Computed values

the gas-phase dissociative electron attachment e⁻ + Mg(SMe)2 → Mg(SMe)⁻ + SMe was studied in r²SCAN-D4//ωB97X-D3(BJ) (remark: not checked against measurements), where its 0 K thermochemical limit for the reaction equals 1.81 eV.

Within CCSD(T)//ωB97X-D3(BJ), the electron-impact fragmentation of CrOBr$_{3}$ gas into the cation CrBr$_{3}$⁺ and the atomic anion O⁻ (remark: not checked against measurements; some of this molecule's thresholds have a large triples correction; a ground state's spin is unsure) is found to have a 0 K thermochemical limit for the reaction of 12.74 eV.

Within ωB97M-V//ωB97X-D3(BJ), the gas-phase dissociative ionization e⁻ + GeF4 → GeF3⁺ + F + 2 e⁻ (remark: not checked against measurements) is found to have a 0 K thermochemical limit for the reaction of 15.32 eV.

the dissociative (e,2e) reaction of gas-phase TiOCl leading to neutral TiO and the Cl⁺ ion was studied in r²SCAN-D4//ωB97X-D3(BJ) (remark: not checked against measurements), where its 0 K thermochemical limit for the reaction equals 17.58 eV.

the gas-phase ion-pair formation e⁻ + TiF(NH3) → Ti(NH3)⁺ + F⁻ + e⁻ was studied in ωB97M-V//ωB97X-D3(BJ) (remark: not checked against measurements; a ground state's spin is unsure), where its 0 K thermochemical limit for the reaction equals 7.93 eV.

the gas-phase ion-pair formation e⁻ + SnMe(OMe)3 → SnMe(OMe)2⁻ + OCH3⁺ (rearranged) + e⁻ was studied in r²SCAN-D4//ωB97X-D3(BJ) (remark: not checked against measurements), where its 0 K thermochemical limit for the reaction equals 8.10 eV.

Within r²SCAN-D4//ωB97X-D3(BJ), the gas-phase dissociative electron attachment e⁻ + AsO2Cl → AsO2⁻ + Cl (remark: not checked against measurements) is found to have a 0 K thermochemical limit for the reaction of -0.71 eV.

Within PBE0-D3(BJ)//ωB97X-D3(BJ), the gas-phase dissociative ionization e⁻ + HfCl2(OiPr) → HfCl2⁺ + OiPr + 2 e⁻ (remark: not checked against measurements) is found to have a 0 K thermochemical limit for the reaction of 12.69 eV.

the gas-phase dissociative ionization e⁻ + GaMe(NiPr2) → GaMe⁺ + NiPr2 + 2 e⁻ was studied in r²SCAN-D4//ωB97X-D3(BJ) (remark: not checked against measurements), where its 0 K thermochemical limit for the reaction equals 9.22 eV.

the dissociative (e,2e) reaction of gas-phase PCl$_{2}$Br leading to neutral PClBr and the Cl⁺ ion was studied in ωB97M-V//ωB97X-D3(BJ) (remark: not checked against measurements), where its 0 K thermochemical limit for the reaction equals 16.28 eV.

Within B2GP-PLYP-D3(BJ)//ωB97X-D3(BJ), the formation of the AsCl$_{2}$⁺/NCO⁻ ion pair in electron collisions with free AsCl$_{2}$(NCO) molecules (remark: not checked against measurements) is found to have a 0 K thermochemical limit for the reaction of 8.36 eV.

Within PBE0-D3(BJ)//ωB97X-D3(BJ), the gas-phase dissociative ionization e⁻ + Si(vinyl)4 → Si(vinyl)3⁺ + C2H3 + 2 e⁻ (remark: not checked against measurements) is found to have a 0 K thermochemical limit for the reaction of 9.99 eV.